First-principles data

Within GGA-PBEsol, hexagonal BaAlGaO₃Cl₂ (#190) is found to have a formation enthalpy of -2.34 eV per atom.
Within GGA-PBEsol, monoclinic MgCd₃ZnTe₅ (#8) (+2% (001) biaxial strain, out-of-plane dimension fixed) is found to have an electron band mass of 0.08 m_0.
orthorhombic PtAl₇ (#65) (in the NiAl₇ lattice) was studied in GGA-PBE (remark: doubtful: the k-mesh, or the interpolation on it, may be too coarse), where its DOS near EF (about ±0.2 eV) equals 0.347 states/eV per atom.
Within WC, EuBi3 (P4/mmm) (+0.75% biaxial strain in the (001) plane) is found to have a theoretical electronic band gap of 0.00 eV.